Computed values

1. metallic rhodium [Fm-3m], (111) cleavage through a layer of substitutional Hf on Rh sites, 1 Hf per 4 primitive in-plane unit cells (planar density 4.0 × 10¹⁴ cm⁻²), electrically neutral cell, fracture plane between layers initially 2.19 Å apart: r²SCAN (remark: not checked against measurements; r2SCAN probably overstates the clean faces' magnetism) change in work of separation per Hf solute atom vs. the undoped crystal, without surface relaxation 0.18 eV, critical cleavage stress σc for rigid separation 33.8 GPa, relative change in peak traction with respect to the pure crystal -2.2 %
2. titanium mononitride [Fm-3m], (100) cleavage through a layer of substitutional Hf on Ti sites, Hf at 2.79 atoms per nm² = 1 per 4 primitive cells of the plane, no net charge, fracture between atomic planes spaced 2.12 Å, Ti+N-terminated on both sides: r²SCAN (remark: not checked against measurements) change in work of separation per Hf solute atom vs. the undoped crystal, without surface relaxation -0.42 eV, critical cleavage stress σc for rigid separation 30.2 GPa, relative change in peak traction with respect to the pure crystal -5.7 %